Simulation summary

- NH2 adsorbed on CH2CHCH2-precovered Ir(111) with 1.9 CH2CHCH2 per nm², cell cross-section 1.03 nm^2: r²SCAN+rVV10//rev-vdW-DF2 (remark: the same calculation in rev-vdW-DF2 missed its lab check on clean surfaces) formation energy w.r.t. NH3(g) + H2(g) -0.38 eV, coverage-induced change in adsorption energy from the clean surface (positive if weaker) 0.22 eV
- fluorinated m-HfO2(001) with 7.6 bridging F/nm², surface O atom (bonded to N of the adsorbate; 2.2 Å above the adsorbate-free surface's top heavy atom) beside reacted NF3 (split into NO (with O from the slab, with no bond to the surface) and 3 × F (on Hf)), adsorption density 0.95 nm⁻²: r²SCAN+rVV10 (remark: one of several forms of this termination; the surface is metastable, as it has a lower form; other products may be lower) length of the O-N bond to the adsorbed species 1.10 Å
- α-cristobalite SiO2(101) with 4.9 single silanols per nm², surface O atom (bonded to Si, and to Sn of the adsorbate; 0.4 Å below the adsorbate-free surface's top heavy atom) beside the adsorbed product of the step O-H* + Sn(tBu)(NMe2)3 → O-Sn(tBu)(NMe2)2* + HNMe2, coverage 0.61 per nm²: r²SCAN ΔSCF on r²SCAN+rVV10 geometries (remark: its lab check passed, but had no case like this; the product may have lower forms) BE(O 1s) relative to E_vac of the surface prior to adsorption (single-line experimental calibration) 536.79 eV, oxygen 1s core-electron binding energy shift (ΔCEBE) from the same level in the substrate -1.18 eV, ΔBE_initial(O 1s) vs. substrate peak -0.50 eV, final-state component of the O 1s CLS (referenced to the substrate line) -0.68 eV
- bare GaN(10-10), ordered monolayer of the sulfonic acid C12H26O3S (R-SO3H → RSO3* + H*, R = dodecyl, H* on a surface anion), 3.04 molecules per nm², 1 per cell: rev-vdW-DF2 number of tail bonds in the gauche conformation 0 per cell, mean count of surface attachment bonds 2 per molecule, mean O_ads–Ga_surf bond length 2.00 Å